Simulation summary

formula & case & theory & remark & result \\
\hline
initially bare GaN(10-10), after replacing 2.0 N per nm² by 3 Cl each & 0.99 nm² cell & r2SCAN+rVV10 & - & mean Bader charge per added chlorine atom bonded to 1 Ga -0.58 e; d_Cl-Ga (avg.), added Cl bound to 1 Ga 2.140 Å \\
pristine AlN(10-10) after adsorption of 6.5 HBr/nm² & 0.93 nm² supercell & r2SCAN+rVV10 & - & mean Bader charge per added hydrogen atom bonded to 1 N 0.41 e; d_H-N (avg.), added H bound to 1 N 1.029 Å \\
Si$_{0.5}$Ge$_{0.5}$(100)-(2×1) bearing one H on each dimer atom, following adsorption of 1.6 HF per square nanometre & 1.23 nm² supercell & r2SCAN+rVV10 & a rebuilt layer, which a real surface needn't reach; one random arrangement of the alloy & mean Bader charge per added hydrogen atom bonded to 1 Si -0.67 e; d_H-Si (avg.), added H bound to 1 Si 1.494 Å \\
pristine MgO(100) after adsorption of 0.7 HF/nm² & 1.41 nm² supercell & r2SCAN+rVV10 & - & mean Bader charge per added hydrogen atom bonded to 1 O 0.64 e; d_H-O (avg.), added H bound to 1 O 1.041 Å \\